Calculated properties

1. W3Mo2 (C2/m), (001) surface, 10.0 Å film: PW91 density of states within about 0.2 eV of the Fermi energy 0.711 states/eV per atom
2. BeTa2 (I4/mcm), (101) surface plane, d_slab = 9.4 Å: revPBE density of states within about 0.2 eV of the Fermi energy 0.767 states/eV per atom
3. Al4Ni3Pt (P4/mmm), (110) surface plane, d_slab = 4.1 Å: r²SCAN+rVV10 density of states within about 0.2 eV of the Fermi energy 0.640 states/eV per atom
4. ThAl2 (P6/mmm): r2SCAN meta-GGA density of states within about 0.2 eV of the Fermi energy 0.205 states/eV per atom, average Fermi velocity 4.432 10⁵ m/s